Computed values

At the PBEsol on HSE06 geometries level, Cu on Si's site in 3C-SiC (space group F-43m) (3C polytype, charge -1, spin 1, about C3v symmetry, nucleus: Cu with 4 C at 1.99 to 2.02 Å, part of the defect and with the most spin) (remark: transition-metal guests' couplings missed their lab check; much of the isotropic part may be the PAW potential's error; the orbital term is left out, and may be large) shows an isotropic ⁶³Cu hyperfine coupling a of -65.4 MHz. At the PBEsol on HSE06 geometries level, a Ca–Cu defect pair (Ca_Hf–Cu_i) in monoclinic hafnium oxide (space group P21/c) (charge +2, spin 1/2, about C1 symmetry, nucleus: Cu with 4 O at 1.80 to 1.83 Å, 1 Ca at 2.56 Å and 1 Hf at 2.60 Å, part of the defect, 3.86 Å from the atom with the most spin) (remark: transition-metal guests' couplings missed their lab check) shows an isotropic ⁶³Cu hyperfine coupling a of -3.39 MHz and an axial ⁶³Cu hyperfine coupling b (A∥ = a + 2b) of -1.42 MHz. According to HSE06 hybrid DFT, N on O's site next to interstitial Cu in alpha-Al2O3 (space group R-3c) (charge +2, spin 1, about C1 symmetry, nucleus: Cu with 5 O at 1.93 to 2.01 Å, 1 N at 1.94 Å and 2 Al at 2.26 to 2.28 Å, part of the defect and with the most spin) (remark: transition-metal guests' couplings missed their lab check; much of the isotropic part may be the PAW potential's error; the orbital term is left out, and may be large) has an isotropic ⁶³Cu hyperfine coupling a of -229 MHz.